## rhombohedral Al4C3 (space group R-3m)
Boltzmann equation in the hybrid HSE06 results
proportion of lattice thermal conductivity due to interband phonon tunnelling at 300 K (Boltzmann transport, HSE06): 1.17 %
ratio of κ$_L$ along the most conductive direction to that along the least conductive at 300 K (Boltzmann transport, HSE06): 1.02
κ$_L$ along the lowest-κ direction at 300 K (HSE06, BTE): 28.88 W m⁻¹ K⁻¹
average phonon linewidth-to-frequency ratio at 300 K from the Boltzmann transport equation with HSE06: 1.19 %
HSE06 lattice thermal conductivity κ$_{lat}$ at 300 K, averaged over x, y and z: 29.3 W m⁻¹ K⁻¹

## chalcopyrite silver gallium telluride
r2SCAN+rVV10 results
Debye sound velocity: 1.90 km s⁻¹
highest acoustic velocity v$_{max}$ over all propagation directions: 3.70 km s⁻¹
min. single-crystal sound speed (all directions): 1.32 km s⁻¹
polycrystalline specific acoustic impedance ρv_L: 20.8 MRayl
Cahill minimum thermal conductivity κ$_{min}$ at 300 K: 0.38 W m⁻¹ K⁻¹